Calculated properties

| Formula | Symmetry | Method | Result |
|---|---|---|---|
| monoclinic Ag2Ba3Zn4 | C2/m, #12 | r²SCAN | Vzz(Ag) 10.7 ×10²¹ V/m²; EFG asymmetry parameter η at the Ag site 0.02 |
| monoclinic Cs3PaSe6Y2 | C2/m, #12 | r²SCAN+rVV10 | Vzz(Y) 1.14 ×10²¹ V/m²; EFG asymmetry parameter η at the Y site 0.02 |
| monoclinic C10H10Cl2N6O2Zn | P21/m, #11 | r²SCAN+rVV10 | Vzz(Zn) -4.52 ×10²¹ V/m²; EFG asymmetry parameter η at the Zn site 0.02; abs(CQ) for Zn 13.3 MHz; highest ν_NQR(Zn) 4.00 MHz; Vzz(O) -13.8 ×10²¹ V/m²; EFG asymmetry parameter η at the O site 0.45 |
| tetragonal CsF5Tl2Zn | I4/mcm, #140 | r²SCAN | Vzz(Zn) -1.76 ×10²¹ V/m²; EFG asymmetry parameter η at the Zn site 0.00; abs(CQ) for Zn 5.20 MHz; highest ν_NQR(Zn) 1.56 MHz |
| GdYZn2As2O2 | P4mm | r²SCAN | Vzz(Zn) -0.84 ×10²¹ V/m²; EFG asymmetry parameter η at the Zn site 0.31; abs(CQ) for Zn 2.49 MHz; highest ν_NQR(Zn) 0.733 MHz; Vzz(O) 0.50 ×10²¹ V/m²; EFG asymmetry parameter η at the O site 0.46 |
| SrMgCu2Ge2 | P-3m1 | r²SCAN | Vzz(Ge) 7.97 ×10²¹ V/m²; EFG asymmetry parameter η at the Ge site 0.00; abs(CQ) for Ge 37.7 MHz; highest ν_NQR(Ge) 6.29 MHz |
| YPt5Sn2 | Immm | r²SCAN | Vzz(Y) 7.85 ×10²¹ V/m²; EFG asymmetry parameter η at the Y site 0.70; Vzz(Sn) -20.6 ×10²¹ V/m²; EFG asymmetry parameter η at the Sn site 0.03 |
| Na4Np3TaN8 | R-3m | r²SCAN | Vzz(Ta) 15.9 ×10²¹ V/m²; EFG asymmetry parameter η at the Ta site 0.00; abs(CQ) for Ta 1221 MHz; highest ν_NQR(Ta) 262 MHz |
| hexagonal HfMn6Sn6 | P6/mmm, #191 | r²SCAN | Vzz(Hf) 1.96 ×10²¹ V/m²; EFG asymmetry parameter η at the Hf site 0.00; abs(CQ) for Hf 160 MHz; highest ν_NQR(Hf) 34.3 MHz; Vzz(Mn) -3.72 ×10²¹ V/m²; EFG asymmetry parameter η at the Mn site 0.36 |
| monoclinic C8H20Br2N2 | P21/c, #14 | r²SCAN+rVV10 | Vzz(N) -0.66 ×10²¹ V/m²; EFG asymmetry parameter η at the N site 0.37; abs(CQ) for N 0.326 MHz; highest ν_NQR(N) 0.274 MHz; Vzz(Br) -1.48 ×10²¹ V/m²; EFG asymmetry parameter η at the Br site 0.49 |
| orthorhombic Fe5NiTi6 | Cmmm, #65 | r²SCAN | Vzz(Ni) 0.46 ×10²¹ V/m²; EFG asymmetry parameter η at the Ni site 0.84; abs(CQ) for Ni 1.80 MHz; highest ν_NQR(Ni) 0.998 MHz |
| tetragonal CeGe2NiRu | P4/nmm, #129 | r²SCAN | Vzz(Ni) -2.24 ×10²¹ V/m²; EFG asymmetry parameter η at the Ni site 0.00; abs(CQ) for Ni 8.76 MHz; highest ν_NQR(Ni) 4.38 MHz; Vzz(Ru) 8.31 ×10²¹ V/m²; EFG asymmetry parameter η at the Ru site 0.00 |
| orthorhombic AlGa2Mg | Pnma, #62 | r²SCAN | Vzz(Mg) 0.35 ×10²¹ V/m²; EFG asymmetry parameter η at the Mg site 0.49; abs(CQ) for Mg 1.66 MHz; highest ν_NQR(Mg) 0.479 MHz; Vzz(Al) -1.37 ×10²¹ V/m²; EFG asymmetry parameter η at the Al site 0.99 |
| tetragonal B2CrRh5Sc2 | P4/mbm, #127 | r²SCAN | Vzz(Sc) 1.75 ×10²¹ V/m²; EFG asymmetry parameter η at the Sc site 0.66; abs(CQ) for Sc 9.32 MHz; highest ν_NQR(Sc) 1.90 MHz; Vzz(Cr) 2.98 ×10²¹ V/m²; EFG asymmetry parameter η at the Cr site 0.04 |
| triclinic C16H13Br4N | P-1, #2 | r²SCAN+rVV10 | Vzz(N) -8.32 ×10²¹ V/m²; EFG asymmetry parameter η at the N site 0.02; abs(CQ) for N 4.11 MHz; highest ν_NQR(N) 3.11 MHz |
| orthorhombic Ag4BrCl2F | Pmn21, #31 | r²SCAN+rVV10 | Vzz(Br) -9.75 ×10²¹ V/m²; EFG asymmetry parameter η at the Br site 0.13; abs(CQ) for Br 72.8 MHz; highest ν_NQR(Br) 36.5 MHz; Vzz(Cl) 6.94 ×10²¹ V/m²; EFG asymmetry parameter η at the Cl site 0.89 |